DFT-r2SCAN predicts that the (1 0 0) tetragonal Ba₉In₄ surface [I4/m, #87] (remark: on the Ba side of (100), N next to Ba, H to Ba and In) has an adsorption energy ΔE_ads of NH₃ dissociated into neighboring fragments, calculated with r2SCAN of -1.86 eV.
DFT-r2SCAN predicts that tetragonal FeIrAl₂ [P4/mmm, #123] has a V/N of 13 Å^3/atom.
DFT-HSE06 predicts that scheelite-type dysprosium orthoniobate (remark: without spin-orbit coupling) has a minimum direct CB1–CB2 splitting near the CBM (HSE06, up to 5 eV) of 0.00 eV.
DFT-r2SCAN gives cubic pyrochlore calcium pyrotantalate a ΔE_f of -3.3 eV/atom.